{"compound": "PbTe", "space_group": "Fm3̄m", "system": "shear displacement of 1/2[11̄0] across the (110) slip plane", "method": "r²SCAN", "remark": "not checked against measurements; the crystal is soft or unstable, so it depends on the cell's height", "unstable stacking fault energy γ_usf with relaxation only normal to the slip plane [mJ/m²]": 319, "fractional slip displacement at the energy maximum, relaxed only along the plane normal": 0.5, "τ_max (relaxed only along the normal) [GPa]": 3.02}
{"compound": "ZnTe", "space_group": "F4̄3m", "system": "shear displacement of 1/6[112̄] across the (111) slip plane, glide set, electron-doped to 10×10²⁰ e⁻/cm³", "method": "r²SCAN", "remark": "not checked against measurements", "unstable stacking fault energy γ_usf with relaxation only normal to the slip plane [mJ/m²]": 597, "fractional slip displacement at the energy maximum, relaxed only along the plane normal": 0.5, "τ_max (relaxed only along the normal) [GPa]": 8.07, "γ-surface energy at the full slip vector, atoms relaxed only perpendicular to the slip plane [mJ/m²]": 23.7}
{"compound": "Nb", "space_group": "Im3̄m", "system": "[001](110) slip", "method": "PBEsol on r2SCAN geometries", "remark": "not checked against measurements", "unstable stacking fault energy γ_usf with relaxation only normal to the slip plane [mJ/m²]": 1458}
{"compound": "NiSi₂", "space_group": "Fm3̄m", "system": "[100](001) slip, interlayer gap 1.31 Å at the cut, equibiaxial tensile strain of 2% within the slip plane", "method": "RPBE on r2SCAN geometries", "remark": "not checked against measurements", "unstable stacking fault energy γ_usf with relaxation only normal to the slip plane [mJ/m²]": 1368}
{"compound": "Ge", "space_group": "Fd3̄m", "system": "shear displacement of 1/2[11̄0] across the (111) slip plane, on the shuffle plane, electron density n_e = 2×10²⁰ /cm³ (free carriers)", "method": "LDA on r2SCAN geometries", "remark": "not checked against measurements", "unstable stacking fault energy γ_usf with relaxation only normal to the slip plane [mJ/m²]": 1195}
{"compound": "Si", "space_group": "Fd-3m", "system": "slip by 1/6[11-2] on (111), in the glide set", "method": "HSE06 on r2SCAN geometries", "remark": "not checked against measurements", "unstable stacking fault energy γ_usf with relaxation only normal to the slip plane [mJ/m²]": 1994, "γ-surface energy at the full slip vector, atoms relaxed only perpendicular to the slip plane [mJ/m²]": 48.8}
{"compound": "AlAs", "space_group": "F4̄3m", "system": "shear displacement of 1/2[11̄0] across the (111) slip plane, shuffle-set slip, 2×10²⁰ valence-band holes per cubic centimeter", "method": "r²SCAN", "remark": "not checked against measurements", "unstable stacking fault energy γ_usf with relaxation only normal to the slip plane [mJ/m²]": 1243, "fractional slip displacement at the energy maximum, relaxed only along the plane normal": 0.5, "τ_max (relaxed only along the normal) [GPa]": 10.43}
{"compound": "TiGe₂", "space_group": "Fddd", "system": "shear displacement of 1/2[11̄0] across the (001) slip plane, cut between planes with d = 2.19 Å, axes chosen so that c > a > b", "method": "PBEsol on r2SCAN geometries", "remark": "not checked against measurements", "unstable stacking-fault energy, also relaxed sideways [mJ/m²]": 1147}
{"compound": "TiAl", "space_group": "P4/mmm", "system": "shear displacement of 1/2[11̄0] across the (111) slip plane, ε_xx = ε_yy = −2%, with x and y in the plane", "method": "LDA on r2SCAN geometries", "remark": "not checked against measurements", "unstable stacking-fault energy, also relaxed sideways [mJ/m²]": 574}
{"compound": "GaN", "space_group": "F4̄3m", "system": "shear displacement of 1/2[11̄0] across the (111) slip plane, glide set", "method": "PBEsol on r2SCAN geometries", "remark": "not checked against measurements", "unstable stacking fault energy γ_usf with relaxation only normal to the slip plane [mJ/m²]": 6460}
{"compound": "CdTe", "space_group": "F-43m", "system": "slip by 1/2[1-10] on (111), in the glide set", "method": "r²SCAN", "remark": "not checked against measurements", "unstable stacking-fault energy, also relaxed sideways [mJ/m²]": 502, "normalized displacement at the GSFE curve maximum, with sideways relaxation also allowed": 0.25}
{"compound": "Os", "space_group": "P6₃/mmc", "system": "shear displacement of 1/3[11̄00] across the (0001) slip plane, 3% tensile strain normal to the plane, including the work done against the constant normal stress", "method": "RPBE on r2SCAN geometries", "remark": "not checked against measurements", "unstable stacking fault energy γ_usf with relaxation only normal to the slip plane [mJ/m²]": 886, "γ-surface energy at the full slip vector, atoms relaxed only perpendicular to the slip plane [mJ/m²]": 524}